Calculated properties

[r2SCAN] SnHfSe2Te2 (No. 164), -2.4% uniaxial strain along [0001]: density of states within about 0.2 eV of the Fermi level = 0.135 states/eV per atom
[r2SCAN] RhV2 (No. 227): energy of formation = -0.21 eV per atom
[vdW-DF3-opt1] Hg2CdTe3 (No. 36): theoretical band gap = 0.00 eV
[PBEsol] ScAsSe3 (No. 11) (remark: doubtful): mean electron mass = 0.59 electron masses
[PET-OMat-S (machine-learned potential)] CaPtGaAl2 (I4mm): bulk modulus = 80 GPa
[M11-L] Cd5S3Te2 (No. 119), -2.25% uniaxial strain along [001]: theoretical band gap = 1.25 eV [experimental value: CdS0.6Te0.4 (alloy): optical gap = 1.54 eV (film, direct allowed transition, Tauc plot)]
[r2SCAN] Ni2Co2Fe3Mn (No. 21) (remark: doubtful: it relaxed to a cell whose proportions differ from the given one's by over 8%): volume = 11.6 Å³ per atom
[r2SCAN] InLiTe2 (No. 164), +1.5% uniaxial strain along [11-20] (remark: without LO-TO splitting): top optical phonon = 235 cm⁻¹
[PBEsol] Mo5Ta3 (No. 65): elastic Debye temperature = 379.1 K
[PBEsol] SnSi2P3 (No. 1) (remark: doubtful: the gap is so narrow that the bands may be inverted): mean electron mass = 0.28 electron masses
[SOGGA] CuGe2As3 (No. 8): volume = 21.6 Å³ per atom
[PBEsol] ZnAgAuPt (No. 99): resistivity times mean free path, ρλ (mean over directions) = 10.29 10⁻¹⁶ Ω m², resistivity times mean free path, ρλ (in the basal plane) = 10.06 10⁻¹⁶ Ω m², resistivity times mean free path, ρλ (along c) = 10.79 10⁻¹⁶ Ω m², Poisson's ratio (Hill average) = 0.372, longitudinal speed of sound in a polycrystal = 3.861 km/s, transverse speed of sound in a polycrystal = 1.744 km/s
[r2SCAN] ZnMgO2 (No. 123): volume = 9.5 Å³ per atom
[PBEsol] SiGe3O8 (P2): static permittivity = 13.5
[r2SCAN] Ag2CdGeS3Se (Cm): volume = 23.8 Å³ per atom
[r2SCAN] BaCuAlSi2 (I-4m2), +1.6% uniaxial strain along [001]: volume = 20.0 Å³ per atom
[HSE06] Hf3ZrCN3 (P4/mmm): theoretical band gap = 0.00 eV
[HSE06+D3(BJ)] AlAsSiS (No. 156), on the lattice of AlPSiS: theoretical smallest direct gap = 2.587 eV
[PBEsol] Mo2SiGe (P2/m) (remark: without LO-TO splitting): top optical phonon = 377 cm⁻¹
[AM05] Ni3IrRu5 (No. 157): volume = 12.5 Å³ per atom
[MACE-MPA-0+D3(BJ) (machine-learned potential)] AuK4RbP2 (No. 166): volume = 28.9 Å³ per atom
[rev-vdW-DF2] ZrHf2N2 (No. 166): volume = 14.1 Å³ per atom
[PBEsol] CaF2-type NiSi2, +2.25% biaxial strain in the (110) plane (remark: without LO-TO splitting): top optical phonon = 334 cm⁻¹
[PBEsol+DMFT] Pd2AuCu2 (C2/m): largest lasting moment of a d shell in the paramagnet = 0.013 μB, largest instantaneous moment of a d shell = 0.601 μB, mass enhancement of the quasiparticles = 1.019